At the HSE06 level, Mg substituting for Ni in Ni3In in P63/mmc (1 in 18) (remark: doubtful: the average over energy may be far from the value at the Fermi level itself, and can even change the other way) shows a density of states within about 0.4 eV of the Fermi energy of 0.325 states/eV per atom.
According to vdW-DF, W<sub>2</sub>NbS<sub>3</sub>TeSe<sub>2</sub> in Cm has a density of states within about 0.4 eV of the Fermi energy of 0.326 states/eV per atom.
At the HSE06 level, a silicon substitutional on carbon (Si<sub>C</sub>) (next to 3 Hf and 3 Zr) in ordered Hf<sub>1.5</sub>Zr<sub>0.5</sub>CN in R3m (1-in-8 replacement) shows a density of states within about 0.4 eV of the Fermi energy of 0.201 states/eV per atom.
According to HISS, a calcium substitutional on platinum (Ca<sub>Pt</sub>) in fluorite-type Sn<sub>2</sub>Pt (1-in-8 replacement) has a density of states within about 0.4 eV of the Fermi energy of 0.291 states/eV per atom.
At the PBEsol level, a strontium substitutional on lanthanum (Sr<sub>La</sub>) in Co<sub>4</sub>LaCaGe<sub>4</sub> in P4/mmm (1-in-4 replacement) shows a density of states within about 0.4 eV of the Fermi energy of 0.672 states/eV per atom.
At the WC level, Sb substituting for Nb in NbRh3 in Pm-3m (25% Sb) shows a density of states within about 0.4 eV of the Fermi energy of 0.712 states/eV per atom.
According to HSE06, Y2Rh3Si in P63/mmc has a density of states within about 0.4 eV of the Fermi energy of 0.404 states/eV per atom.
According to r2SCAN+SOC, Au<sub>2</sub>TaNb<sub>2</sub> in Fmmm has a density of states within about 0.4 eV of the Fermi energy of 0.631 states/eV per atom.